DFT results

Q: What does HSE06 give for KCu2RuBr8 [P-1]?
A: The theoretical band gap E_g is 0.8 eV.

Q: What does r2SCAN give for CdSO3 [P2_1/c, #14]?
A: The theoretical band gap E_g is 3.9 eV.

Task: estimate the HSE06 result for FrLiZnS2 [I-4m2, #119].
Answer: theoretical band gap E_g 3.4 eV

Task: estimate the HSE06 result for Sr2Au4GeSi3 [P-4m2, #115].
Answer: theoretical band gap E_g 0.0 eV

Q: What does HSE06 give for LiPaO3 [Pnma, #62]?
A: The theoretical band gap E_g is 4.4 eV.

Task: estimate the HSE06 result for Ba2LaMnSe5 [Cmc21].
Answer: theoretical band gap E_g 0.7 eV

Task: estimate the HSE06 result for LiAg3Cl6 [Cmmm, #65].
Answer: theoretical band gap E_g 0.0 eV

Task: estimate the r2SCAN result for Na4CaU3N8 [R-3m].
Answer: theoretical band gap E_g 1.3 eV

Task: estimate the HSE06 result for Ba2CaSb2 [Ibam, #72].
Answer: theoretical band gap E_g 1.2 eV

Task: estimate the HSE06 result for C18H17FO2S [P-1].
Answer: theoretical band gap E_g 4.3 eV

Task: estimate the HSE06 result for ThPaO4 [R-3m, #166].
Answer: theoretical band gap E_g 1.4 eV

Q: What does HSE06 give for C15H18N2O [P1, #1]?
A: The theoretical band gap E_g is 4.6 eV.

Q: What does HSE06 give for BaGeO2S [Cmcm]?
A: The theoretical band gap E_g is 4.2 eV.

Q: What does r2SCAN give for PtIn3 [Cmcm, #63]?
A: The theoretical band gap E_g is 0.0 eV.

Q: What does r2SCAN give for SrAuAl [P6_3/mmc, #194]?
A: The theoretical band gap E_g is 0.0 eV.

Task: estimate the r2SCAN result for BaCuScSeS2 [Cmcm].
Answer: theoretical band gap E_g 1.0 eV

Task: estimate the r2SCAN result for CrPd6Au [P4/mmm, #123].
Answer: theoretical band gap E_g 0.0 eV

Task: estimate the HSE06 result for C12H18Cl2N2PdS [P-1, #2].
Answer: theoretical band gap E_g 3.5 eV

Task: estimate the r2SCAN result for Cu4GeS4 [P2_1/c, #14].
Answer: theoretical band gap E_g 0.6 eV

Q: What does HSE06 give for SmHoNCl3 [C2/m, #12] (remark: 4f levels left out)?
A: The theoretical band gap E_g is 3.1 eV.

Q: What does HSE06 give for NaAgHfF6 [P-31c, #163]?
A: The theoretical band gap E_g is 5.2 eV.

Q: What does HSE06 give for ZrAs2O7 [Pnnm]?
A: The theoretical band gap E_g is 5.6 eV.

Q: What does HSE06 give for YZn3Sb3 [P63/mmc]?
A: The theoretical band gap E_g is 0.3 eV.

Task: estimate the r2SCAN result for Sr5Mg [P4/mmm, #123].
Answer: theoretical band gap E_g 0.0 eV